Q: What does binary-encounter-Bethe (BEB) theory on G0W0 levels//ωB97X-D3(BJ) give for gaseous CrBr2 (name: chromium dibromide) (remark: not checked against measurements)?
A: The total ionisation cross section σ$_{ion}$ for 70 eV electrons is 12.0 Å², the total ionisation cross section σ$_{ion}$ for 100 eV electrons is 11.5 Å², the total ionisation cross section σ$_{ion}$ for 200 eV electrons is 9.05 Å², the total ionisation cross section σ$_{ion}$ for 500 eV electrons is 5.32 Å² and the total ionisation cross section σ$_{ion}$ for 1000 eV electrons is 3.23 Å².

Q: What does r2SCAN molecular dynamics give for the recoil ejection of Br from the surface of clean Si(100)-p(2×2) buckled-dimer surface after addition of 6.8 HBr per nm² (kick along the outward normal to the Br atom, which has 1 Br-Si bond to the surface and is outermost, 1.18 nm² cell at 0 K, one trajectory after a recoil of 4.076 eV, the departing fragment being the kicked atoms with any ligands that hung on them, less any that have broken away) (remark: may be off, as the trajectory didn't conserve energy well)?
A: The restoring force on the departing fragment at 583.79 fs is 0.21 eV/Å and the restoring force on the departing fragment at 823.59 fs is -0.62 eV/Å.

Task: estimate the DD-PBE0 on HSE06 geometries result for the $\mathrm{N_{O}}$–$\mathrm{Ti_{Zr}}$ center in monoclinic ZrO$_2$ (P2$_1$/c) (charge 0, spin 1/2, on the O site with 3 Zr at a mean 2.09 Å, about C1 symmetry, nucleus: Zr with 6 O at 2.03 to 2.28 Å and 1 N at 2.24 Å, 2.24 Å from the atom with the most spin) (remark: hardly checked against measurements for such a metal; this charge is never the stable one; the isotropic part lacks core polarization).
Answer: Zr-91 spin-dipolar hyperfine constant A$_{dip}$ (A∥ = A$_{iso}$ + 2A_dip) -0.46 MHz

Q: What does r2SCAN give for vacancy-compensated Ga-doped Pca2₁ ZrO$_2$, Ga on 12.5% of cation sites and vacancies on 3.12% of O sites ((111) film, equibiaxial strain +2%, one SQS realization (Zr$_{28}$Ga$_4$O$_{62}$), lowest unconstrained path found for polarization switching in 32 f.u.) (remark: not checked against measurements; the polar phase is strongly distorted)?
A: The polarisation switching barrier is 65.5 meV per formula unit.

Task: estimate the HISS result for the $\mathrm{Ge_{Si}}$–$\mathrm{H_{i}}$ center in β-Si$_3$N$_4$ (P6$_3$/m) (net magnetization 0 μB (q = +1), 1 μB (q = 0)) (remark: it has rearranged away from the named sites; one charge is never the lowest (negative U); such values missed their lab check).
Answer: E(q = +1, R$_{eq}$ of q = 0) − E(q = +1, R$_{eq}$ of q = +1) 3.44 eV

Q: What does HSE06 give for F_O in amorphous In-Ga oxide (In:Ga = 1:2) (at an O position whose bonds measured 1.94 and 1.97 Å to Ga and 2.19 Å to In before the defect was introduced) (remark: a learned potential made the glass; not checked against measurements; one site in one model)?
A: The reaction energy E$_r$ for occupying the vacant O site from ½F$_2$ (charge state going from +2 to +1, electron chemical potential at the CBM, negative if downhill) is -3.81 eV.

Task: estimate the harmonic transition-state theory on rev-vdW-DF2 result for the reaction MoO2F2* + Zn* → MoO2F* + ZnF* on Mo(110) precovered with 14.3 Zn per nm² (1.12 nm² cell) (remark: this method missed its lab check on clean surfaces' barriers; the barrier may be too low, as DFT didn't follow the whole path; only an estimate, as no saddle converged; may be too fast, as any rise to the separated fragments isn't counted).
Answer: log10 of the forward rate constant in site⁻¹ s⁻¹ at 200 °C and unit coverages 9.0, log10 of the forward rate constant in site⁻¹ s⁻¹ at 300 °C and unit coverages 9.6 and log10 of the forward rate constant in site⁻¹ s⁻¹ at 400 °C and unit coverages 10.0

Q: What does optB88-vdW//rev-vdW-DF2 give for breakdown of CHC already adsorbed on Al-terminated NiAl(100) into CH* and adsorbed C (remark: the same calculation in rev-vdW-DF2 missed its lab check)?
A: The intrinsic activation energy of the surface step, from the adsorbed reactant is 1.48 eV.

Q: What does HSE06 give for C on Si's site with added H near the interface of nitrided SiO2 on 4H-SiC(11-20) (interface 1, 2.3 Å inside the 4H-SiC) (remark: one site in one model; the passivant doesn't stay bonded at the defect; not checked against measurements)?
A: The detachment energy of hydrogen as a free atom, with the charge state staying at +1 is 4.38 eV, the detachment energy of hydrogen as a free atom, with the charge state staying at 0 is 2.37 eV, the energy gained on binding a free H atom with the Fermi level at the top of the 4H-SiC valence band is 4.08 eV and the H removal energy referenced to the free atom at E$_F$ = (E$_c$ + E$_v$)/2 of 4H-SiC (positive if bound) is 2.51 eV.

Q: What does HSE06 on r2SCAN geometries give for an In atom (bonded to 6 O; to 5 O without the defect; 2.86 Å from the defect) at interstitial H (charge -1; as a hydroxyl; nearest metals Ga at 2.5 Å, In at 2.7 Å, In at 2.9 Å, In at 2.9 Å and In at 2.9 Å) in In-Ga-Zn oxide (amorphous, 10:1:1 metal atomic ratio) (remark: such values missed their lab check, which had only other elements; a learned potential made the glass; metals trap two of the electrons, and in HSE06 such forms are almost never as stable as charge +1)?
A: The C_Q(¹¹⁵In) is -216 MHz.

Q: What does HSE06 give for the $\mathrm{Al_{Si}}$–$\mathrm{B_{C}}$ center in 4H-SiC (4H polytype, charge -1, spin 1/2, on the hexagonal site of Si and the quasi-cubic site of C, about Cs symmetry, nucleus: Si with 3 C at 1.89 to 1.91 Å and 1 B at 1.91 Å, 1.91 Å from the atom with the most spin, mean of 2 alike) (remark: the isotropic part lacks core polarization)?
A: The ²⁹Si isotropic hf coupling (A$_{xx}$ + A$_{yy}$ + A$_{zz}$)/3 is 19.2 MHz and the A$_{dip}$(²⁹Si) (A∥ = A$_{iso}$ + 2A_dip) is -2.33 MHz.

Q: What does r2SCAN+rVV10 give for a bilayer of MoSSe (S-Mo-Se from the bottom) on MoSSe (Se-Mo-S from the bottom) in AbA BcB stacking (at -2% biaxial strain, sites lettered from the bottom, anions in capitals) (remark: not checked against measurements)?
A: The interlayer spacing d (between the facing atomic planes) is 3.096 angstrom, the electrostatic potential difference (vacuum above minus vacuum below) is -60.4 mV, the interlayer shear mode frequency in the rigid-layer approximation is 18.8 cm^-1, the rigid-layer LBM frequency is 32.1 cm^-1, the VB1–VB2 splitting at K is 62 meV and the site-averaged interlayer electrostatic potential difference φ$_{upper}$ − φ$_{lower}$ is -59.0 mV.

Task: estimate the r2SCAN+rVV10 result for a gain peak (mostly the bend of OH bonded to three Al) in the infrared difference spectrum (after less before, reacting groups only, field normal to the surface, 20 cm-1 line width) of the step O-SiMe3* + Al2Me6 → O-Al2Me5* + SiMe4 (earlier: SiMe3(NMe2) binds at O-H and loses NMe2 as HNMe2) on hydroxylated α-Al$_2$O$_3$(0001) with a bridging OH density of 15.3 nm⁻² (slab model with a cell area of 1.4 nm²) (remark: not checked against measurements; the product may have lower forms).
Answer: IR intensity gained per cell (single-line equivalent at equal height) 25 km/mol

Q: What does HSE06 give for the $\mathrm{V_{O}}$–$\mathrm{V_{O}}$ center in zircon-type ZrSiO$_4$ (charge +1, spin 1/2, about C2v symmetry, nucleus: O with 1 Si at 1.63 Å and 2 Zr at 2.16 to 2.24 Å, 3.52 Å from the atom with the most spin, mean of 4 alike)?
A: The Fermi contact hyperfine coupling a$_{iso}$ of ¹⁷O is -2.91 MHz, the A$_{dip}$(¹⁷O) (A∥ = A$_{iso}$ + 2A_dip) is -1.49 MHz, the ¹⁷O nuclear quadrupole coupling e²Qq/h is -2.49 MHz, the electric field gradient asymmetry parameter is 0.76, the net spin within the atom's Voronoi cell is 0.018 electrons and the p contribution to the site's PAW-sphere spin magnetisation is 0.006 electrons.

Q: What does HSE06 give for the $\mathrm{O_{N}}$–$\mathrm{S_{N}}$ center in c-BN (energetically preferred configuration in each charge state) (remark: the pair may not be bound; not checked against measurements)?
A: The Fermi level above E$_V$ at which the stable charge state changes between +2 and 0, for a hydrostatic volume change of -1.5% is 4.444 eV, the Fermi level above E$_V$ at which the stable charge state changes between +2 and 0, for a hydrostatic volume change of +1.5% is 4.341 eV, the (+2/0) transition level above the valence band maximum under -2% biaxial (001) in-plane strain, for the lowest-energy orientation is 4.187 eV, the (+2/0) transition level above the valence band maximum under +2% biaxial (001) in-plane strain, for the lowest-energy orientation is 4.007 eV, the defect level E(+2/0) − E$_v$ in the most stable orientation, uniaxially stressed along [110] to -1% strain is 4.314 eV and the defect level E(+2/0) − E$_v$ in the most stable orientation, uniaxially stressed along [110] to +1% strain is 4.224 eV.

Task: estimate the ωB97M-V/SMD//B3LYP-D4 result for the intermediate in the aqueous cleavage of the Si-O bond of Si(OH)2-O in the ring Si(OH)2O(SiH2O)3 (a cluster model of SiO2) by H2F3⁻ (3 further explicit waters, etchant at 1 mol/L, associative path; at this point: adduct).
Answer: Wiberg bond index (WBI) for the Si-O bond to the departing group 0.50, IAO charge on the central Si atom 1.91 e, q$_{IAO}$(leaving O) -1.01 e and Wiberg bond order of the new Si–F bond 0.50

Task: estimate the PBEsol result for a single adsorbed gold atom on (111)-oriented iridium strained 3% in biaxial tension (remark: the same calculation in r2SCAN+rVV10 missed its lab check on metal adatoms).
Answer: energy of adsorption from the free atom (negative for stable adsorption) -3.499 eV

Q: What does ωB97X-D3(BJ) give for gaseous Hf(CH3O)2(NH2)2?
A: The molecular dipole moment is 0.39 D.

Q: What does r2SCAN molecular dynamics give for one impact of a neutral 15 eV Ar atom on amorphous SiO$_2$ covered with Si-CH$_3$ at 4.1 per 100 Å² (incident along the normal, on a line that passes 0.98 Å from H 1.2 Å above the top and 1.54 Å from H 1.4 Å above the top, slab at 0 K, at the moment of the greatest force on the projectile) (remark: the total energy wasn't well conserved; one trajectory, not a mean; a learned potential made the glass)?
A: The projectile's kinetic energy is 7.65 eV.

Task: estimate the r2SCAN result for HfB$_2$ (P6/mmm) (AlB$_2$-type phase, stretched in the [2$\bar{1}$$\bar{1}$0] direction under uniaxial stress conditions).
Answer: transverse strain ε$_⊥$ orthogonal to [0001] and the load under an applied tensile strain of 1% 0.0 %, transverse strain ε$_⊥$ orthogonal to [0001] and the load under an applied tensile strain of 2.5% -0.1 %, transverse strain ε$_⊥$ orthogonal to [0001] and the load under an applied tensile strain of 5% -0.3 %, transverse strain ε$_⊥$ orthogonal to [0001] and the load under an applied tensile strain of 7.5% -0.3 % and transverse strain ε$_⊥$ orthogonal to [0001] and the load under an applied tensile strain of 10% -0.3 %

Q: What does r2SCAN on HSE06 geometries give for Pd on Zn's site in wurtzite ZnO (P63mc) (charge +1, spin 3/2, about C3v symmetry, nucleus: O with 4 Zn at 1.95 to 1.98 Å, 4.99 Å from the atom with the most spin, mean of 6 alike)?
A: The ¹⁷O nuclear quadrupole coupling e²Qq/h is -0.31 MHz and the net spin within the atom's Voronoi cell is 0.011 electrons.

Q: What does r2SCAN+rVV10//rev-vdW-DF2 give for the reaction Co(Me-amd)2* → Co(CH3NC(CH2)NCH3)(Me-amd)* + H* on Si-terminated CoSi2(111) precovered with 16.1 Si per nm² (1.49 nm² cell, Me-amd: N,N'-dimethylacetamidinate) (remark: the same calculation in rev-vdW-DF2 missed its lab check on clean surfaces' barriers; may be bound too weakly, as this method favours another spin)?
A: The intrinsic activation energy of the surface step, from the adsorbed reactant is 1.44 eV and the E$_{TS}$ relative to the gas-phase reactant is -2.60 eV.

Task: estimate the r2SCAN+rVV10 result for one triplet O2 molecule in non-crystalline TiSi$_2$O$_6$ (at one cell's bottleneck, in a ring of 2 Ti, 4 Si and 6 O atoms, centred 1.97 Å from the nearest atom of the undisturbed glass, closest contact O to O 2.52 Å, at the transition state) (remark: a learned potential made the glass; the search can miss sites where the gas takes an electron or reacts).
Answer: highest harmonic normal-mode frequency of the gas species with the glass network fixed 1610 cm^-1, rigid-host harmonic frequency ω of guest mode 2 (in descending order of frequency) 270 cm^-1, rigid-host harmonic frequency ω of guest mode 3 (in descending order of frequency) 260 cm^-1, 4th highest harmonic frequency of the guest (host atoms fixed) 180 cm^-1 and 5th highest harmonic frequency of the guest (host atoms fixed) 160 cm^-1

Task: estimate the result of a collision-limit estimate on ωB97M(2)//PBE0-D3(BJ) for the gas-phase reaction Ru(Me-amd)2(CO)2 → Ru(Me-amd)2(CO) + CO (Me-amd: N,N'-dimethylacetamidinato) (remark: not checked against measurements).
Answer: log10 of an upper bound on the high-pressure rate constant in s⁻¹ at 200 °C -1.7 and log10 of an upper bound on the high-pressure rate constant in s⁻¹ at 300 °C 1.8